Computed values

bilayer PbBr$_{2}$ in the CdI$_{2}$ structure, parallel, AbC BcA stacked (stacking order: bottom → top, anions: uppercase) was studied in HSE06-D3(BJ) on r2SCAN+rVV10 geometries (remark: not checked against measurements; sensitive to the layer spacing, which this method didn't relax), where its total energy referenced to the AbC AbC stacking order equals 1.95 meV per unit cell. Within r2SCAN+rVV10, a parallel bilayer of MgBr2 on ZrSe2 with its upper layer shifted 5/12 of the cell's long diagonal from AbC CaB stacking (sites lettered from the bottom, anions in capitals, strained to a common lattice, AbC AbC is at 1/3) (remark: not checked against measurements) is found to have a total energy referenced to the AbC AbC stacking order of 8.51 meV per unit cell, a distance from the top atomic plane of the lower layer to the bottom atomic plane of the upper layer of 3.291 Å and an electrostatic potential step Δφ across the slab (vacuum above minus below) of 114.6 mV. parallel CdI$_{2}$-type ZnCl$_{2}$-on-PtS$_{2}$ bilayer in AbC BcA registry (stacking listed bottom to top, anions in uppercase, layers strained to a common in-plane lattice constant) was studied in HSE06-D3(BJ) on r2SCAN+rVV10 geometries (remark: not checked against measurements; sensitive to the layer spacing, which this method didn't relax), where its total energy referenced to the AbC AbC stacking order equals 2.76 meV per unit cell. a parallel bilayer of CdCl2 with its upper layer shifted 1/6 of the cell's long diagonal from AbC CaB stacking (sites lettered from the bottom, anions in capitals, AbC AbC is at 1/3) was studied in r2SCAN+rVV10 (remark: not checked against measurements), where its total energy referenced to the AbC AbC stacking order equals 38.00 meV per unit cell and its distance from the top atomic plane of the lower layer to the bottom atomic plane of the upper layer equals 3.381 Å. a bilayer of ZrSSe (Se-Zr-S from the bottom) on HfSe$_{2}$ in AbC CaB stacking (stacking listed bottom to top, anions in uppercase, layers strained to a common in-plane lattice constant) was studied in r2SCAN+rVV10 (remark: not checked against measurements), where its total energy referenced to the AbC AbC stacking order equals 82.60 meV per unit cell, its distance from the top atomic plane of the lower layer to the bottom atomic plane of the upper layer equals 3.725 Å and its electrostatic potential step Δφ across the slab (vacuum above minus below) equals 48.9 mV.